Computed values

Q: What does hybrid DFT (HSE06) give for La5AgS8 in F-43m, #216?
A: The theoretical lowest direct band-gap energy E_dir is 3.093 eV.

Task: estimate the OFR2 result for Sc2ZrIn in Pmm2.
Answer: mean density of states in a window of roughly ±0.2 eV centred on E_F 0.824 states/eV per atom and mean carrier speed at the Fermi energy 2.440 10⁵ m/s

Task: estimate the DFT-PBEsol result for Cs2AuCl in P4/mmm, #123.
Answer: E_f -1.08 eV per atom

Task: estimate the DFT-PBEsol result for CuZnGa in P-62m, #189 (on the lattice of IrZnGa) (remark: doubtful).
Answer: mean density of states in a window of roughly ±0.2 eV centred on E_F 0.252 states/eV per atom

Task: estimate the DFT (r2SCAN) result for MgCd2Hg2Te5 in R3m (-1% biaxial strain in the (0001) plane).
Answer: lowest optical-branch frequency at the BZ center (negative for an imaginary mode) 16.35 cm⁻¹

Q: What does PBEsol+SOC give for Tl2VF6 in Fm-3m, #225 (+1.6% uniaxial strain along [111], other dimensions held)?
A: The magnetization M is 0.11 μB per atom.

Q: What does r2SCAN+SOC give for TiGaAs in P4/nmm, #129?
A: The E_f is -0.56 eV per atom.

Task: estimate the DFT-PBEsol result for CsRb2Ir3S6 in Cm.
Answer: incompressibility 77 GPa

Q: What does DFT-PBEsol give for B2PSb in R3m, #160 (+4.5% biaxial strain in the (0001) plane) (remark: doubtful: two programs disagree under PBEsol)?
A: The phonon thermal conductivity κ_ph in the plane normal to c at 300 K is 72.79 W/(m K).

Q: What does DFT (r2SCAN) give for ordered Cd0.125Zn0.875O in P3m1, #156 (remark: without LO-TO splitting)?
A: The highest-frequency Γ mode without LO–TO splitting is 579 cm⁻¹.

Task: estimate the PET-OMAD-S (machine-learned potential) result for ordered In0.75Al0.25As in P3m1, #156 (+1.5% biaxial strain in the (0001) plane, other dimensions held).
Answer: E_strained − E_unstrained 4.902 meV atom⁻¹ and mean in-plane stress σ_∥ (positive = tensile) 1.892 GPa

Task: estimate the N12 result for Ti2MoC2Si in P63mc, #186.
Answer: E_f -0.74 eV per atom

Task: estimate the HSE06+D3(BJ) result for Hf2SnS2Se4 in P3m1, #156 (-2% uniaxial strain along [11-20]).
Answer: theoretical band gap 0.71 eV

Q: What does DFT-PBEsol give for CdSnSb2 in I-42d, #122 (+1.2% biaxial strain in the (100) plane)?
A: The V/N is 34.6 Å³/atom.

Task: estimate the hybrid DFT (HSE06) result for NiGe2 in Pnnm, #58.
Answer: lowest optical-branch frequency at the BZ center (negative for an imaginary mode) 63.74 cm⁻¹

Task: estimate the hybrid DFT (HSE06) result for KMg4Sb3 in P4/mmm, #123.
Answer: theoretical lowest direct band-gap energy E_dir 1.498 eV

Task: estimate the DFT (r2SCAN) result for Cd3Cu in Pmm2, #25 (on the lattice of Ag3Cu).
Answer: avg. NN distance r_NN 2.775 Å and average Cd-site bond length (12 nearest neighbors) 2.830 Å

Q: What does CAM-B3LYP+SOC give for In2Ti2O7 in C2/m?
A: The lowest optical-branch frequency at the BZ center (negative for an imaginary mode) is 118.2 cm⁻¹.

Task: estimate the PET-OMat-S (machine-learned potential) result for NbMoB2 in Pmc21, #26.
Answer: E_f -0.63 eV per atom

Q: What does hybrid DFT (HSE06) give for IrSnTe4 in C2/m, #12 (+4.5% uniaxial strain along [001], other dimensions held)?
A: The mean density of states in a window of roughly ±0.2 eV centred on E_F is 0.366 states/eV per atom, the E_strained − E_unstrained is 21.03 meV atom⁻¹ and the uniaxial tensile stress (negative in compression) is 5.136 GPa.

Q: What does PET-MAD-S 1.6 (machine-learned potential) give for MgMo2S4 in Fd-3m, #227?
A: The lowest optical-branch frequency at the BZ center (negative for an imaginary mode) is -379.7 cm⁻¹.

Task: estimate the PET-MAD-S 1.6+D3(BJ) (machine-learned potential) result for Al3B2As5 in Imm2 (+3% biaxial strain in the (100) plane, other dimensions held) (remark: without LO-TO splitting).
Answer: highest-frequency Γ mode without LO–TO splitting 560 cm⁻¹

Measurements on Rb2PdCl6 (Fm-3m) find a = 9.87 Å (cubic).
Q: What does DFT (r2SCAN) give for vacancy-ordered double perovskite Rb2PdCl6?
A: The a-axis lattice constant is 9.941 Å, the crystallographic density D_x is 3.314 g/cm^3 and the avg. NN distance r_NN is 2.595 Å.

Q: What does DFT (r2SCAN) give for Cs2BaH4 in I4/mmm, #139?
A: The crystallographic density D_x is 3.219 g/cm^3, the avg. NN distance r_NN is 2.713 Å, the a-axis lattice constant is 5.120 Å, the unit cell dimension c is 16.03 Å and the average Ba-site bond length (6 nearest neighbors) is 2.593 Å.

Task: estimate the DFT (LDA) result for Ba2AlAsO6 in Fm-3m, #225.
Answer: theoretical lowest direct band-gap energy E_dir 0.258 eV

Task: estimate the PET-OMat-S (machine-learned potential) result for CaHfNbIr2 in I-4m2, #119.
Answer: incompressibility 131 GPa

Q: What does DFT-PBEsol give for YScV2O8 in I-4, #82 (-0.75% biaxial strain in the (001) plane) (remark: without LO-TO splitting)?
A: The highest-frequency Γ mode without LO–TO splitting is 833 cm⁻¹.

Q: What does HSE03 give for Sc4CS2 in Cmmm, #65?
A: The V/N is 18.2 Å³/atom.

Q: What does DFT (LDA) give for ordered In0.5Ga0.5BiS in Cm, #8?
A: The excess enthalpy over a mechanical mixture of C2/m InBiS and C2/m GaBiS is 4.593 meV atom⁻¹.

Q: What does evGW0@r2SCAN give for VNO5 in P4/nmm, #129?
A: The theoretical band gap is 3.48 eV.

Q: What does DFT-PBEsol give for LuZnPO in R-3m, #166 (-1.6% uniaxial strain along [1-100])?
A: The theoretical lowest direct band-gap energy E_dir is 0.863 eV.

Task: estimate the DFT (r2SCAN) result for YAuSSe in Cmm2, #35.
Answer: hole effective mass m_h* harmonically averaged over directions 0.644 m_e